DFT results

compound & symmetry & case & functional & remark & ionization potential [eV] & lab value \\
\hline
Zn2ScGaO5 & P6_3/mmc & (10-10) surface plane & r²SCAN & - & 6.20 & - \\
NaAs & P2_1/c & (100) surface plane & r2SCAN+rVV10 & - & 3.27 & - \\
LaLuO3 & Ibca & (111) surface plane & r²SCAN & - & 5.07 & - \\
KAgGa2O4 & Pc & (010) surface & r²SCAN & - & 4.47 & - \\
ZnInSnN3 & Cc & (010) surface plane & r2SCAN+rVV10 & - & 5.36 & - \\
ZnSiO3 & Cmme & (010) surface plane & r²SCAN & - & 7.40 & - \\
hexagonal GaTe & - & (0001) surface plane & r²SCAN & - & 5.21 & GaTe (C2/m): ionisation energy 4.95 eV \\
Cu2BeGeS4 & I-42m & (001) surface & r²SCAN & - & 4.70 & - \\
LiCuO2 & C2/m & (10-1) surface plane & r²SCAN & - & 6.25 & - \\
NaSn2I3Br2 & Cmcm & (110) surface plane & r²SCAN & - & 6.07 & - \\
ordered Ta0.5Nb1.5O3 & R-3 & (10-11) surface plane & r²SCAN & - & 4.46 & - \\
rock-salt BeO & - & (331) surface plane & r²SCAN & - & 7.49 & - \\
YBiSc2(BO3)4 & R-3 & (01-18) surface plane & r²SCAN & - & 6.55 & - \\
HgIn4As4Se & R3m & (11-20) surface plane & r2SCAN+rVV10 & - & 5.24 & - \\
K16Hg5Te8 & P4/mmm & (118) surface plane & r2SCAN+rVV10 & - & 3.65 & - \\
Tl3GaTe4 & I-42m & (110) surface plane & r2SCAN+rVV10 & - & 4.46 & - \\
MgO & R-3m & (01-12) surface plane & r²SCAN & - & 4.79 & MgO (Fm-3m): ionisation energy 6.7 eV (MIES) \\
ScGaO3 & C2/m & (100) surface & r2SCAN+rVV10 & - & 6.73 & - \\
perovskite-type AgTiO2F & - & (101) surface plane & r²SCAN & - & 6.70 & - \\
SiTe2 & P21/c & (001) surface & r2SCAN+rVV10 & - & 5.23 & - \\
CuGeO3 & C2/m & (001) surface plane & r2SCAN+U+rVV10 & - & 7.17 & - \\
Rb3AlO3 & P-1 & (100) surface plane & r²SCAN & - & 2.19 & - \\
ErOF & P2_1/c & (100) surface plane & r²SCAN & 4f levels left out & 7.19 & - \\
CaRh2O4 & Pnma & (100) surface plane & r²SCAN & - & 2.35 & - \\
LiBiO2(OH)2 & C2/c & (100) surface & r2SCAN+rVV10 & - & 6.68 & - \\
Mg12Ni5Ti2O21 & C2 & (102) surface & r²SCAN & - & 4.62 & - \\
hexagonal YGaO3 & P6_3cm & (11-20) surface plane & r²SCAN & - & 6.09 & - \\
MgPtMoO6 & P312 & (0001) surface & r²SCAN & - & 7.32 & - \\
wurtzite-derived Zn2SbN3 & - & (010) surface plane & r2SCAN+rVV10 & - & 4.97 & - \\
beta-Li3VO4 & - & (010) surface plane & GGA-PBEsol & - & 6.30 & - \\
LiBr & F-43m & (110) surface plane & r2SCAN+rVV10 & - & 7.46 & - \\
B4As3P & I-42m & (102) surface plane & r²SCAN & - & 5.45 & - \\